First-principles data

With HSE06, we obtain for a Sn2GeSeTe2(11-20) slab [P3m1, No. 156] (6.5 Å film) a conduction band minimum below the vacuum level of 4.05 eV.
With PBE, we obtain for Sn3GeC4 [Pm] an average distance d_avg from Ge to the 3 nearest atoms of 2.105 Å and an average distance d_avg from Sn to the 3 nearest atoms of 2.212 Å.
Calculations on the (100) surface of GeSi3 [P2/m] (19.2 Å film, hydrogen-capped) with HSE06@PBE yield an ionisation energy of 4.95 eV.
Calculations on ordered HfSnSe0.5S3.5 [P1, No. 1] with LDA (remark: doubtful: it includes the strain energy of another functional's geometry) yield an E_mix (ref. HfSnS4 and HfSnSe4, both Pc) of 8.788 meV/atom.